Computed values

1. adsorbate-free Ag(111) surface, ordered monolayer of the phosphonic acid C6H6F9O3P (R-PO(OH)2 → RPO3H* + ½ H2, R = 1H,1H,2H,2H-perfluorohexyl), molecular coverage 2.32 nm⁻², 1 per periodic cell: rev-vdW-DF2 (remark: not checked against measurements) grafting energy per molecule from the vapour onto the ungrafted surface (favourable when negative) -1.43 eV, area-normalized reaction energy with respect to the uncoated substrate and the vapor (negative values favorable) -3.3 eV/nm², work function of the bare surface 4.78 eV
2. W (space group Im-3m), Au on W's site at the 1/2⟨111⟩ screw dislocation, Burgers vector 1/2⟨111⟩, line along ⟨111⟩, one defect per 8.2 Å of line: DFT (PBEsol) d_NN(Au) at the dislocation core 2.70 Å, net charge of Au at the dislocation core from Löwdin population analysis 0.65 e, distance from the dislocation core center to the most stable site 1.5 Å, excess Voronoi volume of the lowest-energy site, evaluated in the undecorated dislocation core 3.4 %
3. hexagonal VSi2 (space group P6_222), substrate-free layer, 1.48 nm thick, parallel to the (0001) plane, 7-monolayer film, J ∥ [10-10], 300 K: r2SCAN meta-GGA (remark: not checked against measurements; magnetic here, unlike the bulk, perhaps spuriously) ballistic conductance per unit width at E − E_F = -0.2 eV 4.79 G₀/nm, ballistic conductance per unit width at E − E_F = -0.1 eV 5.40 G₀/nm, ballistic conductance per unit width at E − E_F = +0.1 eV 5.27 G₀/nm, ballistic conductance per unit width at E − E_F = +0.2 eV 5.96 G₀/nm
4. SiF2* dissociation to SiF* + F* on the CoSi2(110) surface exposing both Co and Si: rev-vdW-DF2 Si-F bond length in the transition state (breaking bond) 1.99 Å, TS imaginary mode frequency with a frozen slab (absolute value) 130 cm⁻¹, Bader charge on the adsorbate in the transition state (net) -0.48 e, ΔE_ZPE‡ for the forward reaction -0.04 eV
5. single zinc atom substituted into the titanium lattice 2.2 Å beneath the (0001) face: RPBE on rescaled rev-vdW-DF2 geometries (remark: the same calculation in rev-vdW-DF2 missed its lab check on pure metals; magnetic, but relaxed without spin) substitution energy of Zn for Ti relative to bulk Zn and bulk Ti -0.13 eV, seg. energy (ref. like site at depth 4.5 Å, negative favors this site) 0.19 eV
6. H_i in a-In-Sn-Zn-O (In:Sn:Zn = 3:1:2): HSE06 hybrid DFT (remark: a learned potential made the glass; not checked against measurements; some of its traps are shallow in r2SCAN, and may ionise in a larger cell) site-to-site spread (1σ) in the energy of an OH group next to two trapped electrons, referenced to the hydride, for charge state -1 0.38 eV
7. otherwise hydrogen-covered germanium (001)-(2×1) surface, reaction CH3* + H* → CH4(g) (recombinative desorption) at neighbouring atoms of two dimers in one row (Ge-CH3 and Sn-H), lateral cell area of 2.56 nm²: r2SCAN+rVV10 (remark: this method missed its lab check on barriers) forward activation energy 2.23 eV, E_a,rev (from adsorbed products) 1.52 eV
8. amorphous WO3 network, reaction W-O + HCl → W-Cl + H-O of one molecule with one W-O bond, at one 1.7 Å bond picked for a low transition state, with the attacked W bonded to 4 O, and the leaving O to 1 W: rev-vdW-DF2 on r2SCAN+rVV10 geometries (remark: the same calculation in r2SCAN+rVV10 missed its lab check on reaction energies; a learned potential made the glass; other bonds change too; its cells are open ones, with large voids; the search is unsure in glasses with a metal; the molecule splits at another bond first; the attacked bond doesn't fully break) product-state energy with the free molecule plus empty glass as the zero of energy (negative = more stable) -1.02 eV
9. GaP, phosphorus-on-gallium antisite defect, charge -1, spin 1/2, about C3v symmetry, nucleus: P with 1 P at 2.29 Å and 3 Ga at 2.35 to 2.36 Å, 2.29 Å from the atom with the most spin, mean of 3 alike: r2SCAN on HSE06 geometries (remark: the isotropic part lacks core polarization) ³¹P isotropic hyperfine interaction a_iso 195 MHz, ³¹P anisotropic hyperfine coupling constant b (A∥ = a + 2b) 36.8 MHz
10. α-Al2O3 (space group R-3c), chlorine-zinc pair (Cl(O)–Zn(Al)), charge +1, spin 1/2, about C1 symmetry, nucleus: Cl with 3 Al at 2.14 to 2.25 Å and 1 Zn at 2.41 Å, part of the defect, 2.7 Å from the atom with the most spin: HSE06 hybrid DFT (remark: the sign means little, as η is near 1) eQV_zz/h for ³⁵Cl 12.8 MHz, asymmetry of the EFG tensor 0.91
11. amorphous form of Ga2O3, Ga atom (neighbours O at 1.84, 1.88, 1.96, 1.96 and 2.02 Å; nearest metal Ga at 2.97 Å; 2.41 Å from the defect) at interstitial H (charge +1; as a hydroxyl; nearest metals Ga at 2.4 Å, Ga at 2.4 Å, Ga at 2.5 Å, Ga at 2.5 Å and Ga at 2.6 Å): LAK ΔSCF on r2SCAN geometries (remark: not checked against measurements; a learned potential made the glass; without the cell's charged background, about 0.2 eV higher per unit of positive charge) gallium 2p core-level binding energy minus its mean value in the film without defects 0.05 eV
12. α-quartz GeO2, fluorine-hydrogen pair (F(O)–H(i)), in the q = 0 charge state: r2SCAN meta-GGA (remark: such values missed their lab check) initial-state ΔBE(Ge 2p) vs. defect-free crystal (single atom at r = 3.9 Å from defect center) -0.07 eV, initial-state ΔBE(O 1s) vs. defect-free crystal (single atom at r = 3.9 Å from defect center) 0.10 eV
13. NH3-assisted aqueous reaction Si(OSiH3)2(NH2)-NHSiH3 + H2O (Si–N cleavage, Si oxynitride cluster model), 3 extra explicit H2O, [etchant] = 1 M, associative alternative to the lowest pathway found: PBE0-D3(BJ)/SMD//B3LYP-D4 (remark: this method missed its lab check; ωB97M-V's Si-N barriers are far below those from measured etch rates) activation free energy at 25 °C (largest rise from the reactants or any earlier minimum) 52.9 kJ/mol
14. a C dangling bond (backed by three Si) near the interface of SiO2 on the polar faces of 4H-SiC, 0.8 Å into the 4H-SiC from interface 2, the C face, (000-1), of 4H-SiC against SiO2, total charge -1, reaction: C-H + H in a bond of the channel → bare C + H2: r2SCAN + harmonic transition-state theory (remark: one path at one site in one model; the bonds that change differ from those named; more than one step, with one saddle converged; only one step of a longer route, starting from an intermediate; the bond breaks after this top; only H's modes are counted, with one too many at the saddle; no tunnelling; the same calculation in HSE06 missed its lab check) forward H/D kinetic isotope effect at 125 °C 3.0, forward H/D kinetic isotope effect at 400 °C 1.7, deuterium kinetic isotope effect (k_H/k_D) for the backward reaction at 125 °C 0.8, deuterium kinetic isotope effect (k_H/k_D) for the backward reaction at 400 °C 1.1
15. CdF2(111), ligand transfer F* + TiCl4 → Cl* + TiFCl3, which hands Cl to a top Cd atom (originally bonded to 7 F), 1.50 nm² cell: r2SCAN+rVV10 Bader charge of the reacting F at the TS -0.68 e, Bader charge of the reacting Ti at the TS 2.15 e, Bader charge of the reacting Cl at the TS -0.62 e
16. bulk crystalline InF3 (space group R-3c), etch reaction InF3(s) + 3 CF3COOH(g) → In(CF3COO)3(g) + 3 HF(g): HSE06-D3(BJ)//r2SCAN+rVV10 (remark: only r2SCAN+rVV10 has a lab check's verdict) overall reaction energy, normalized per atom removed 2.06 eV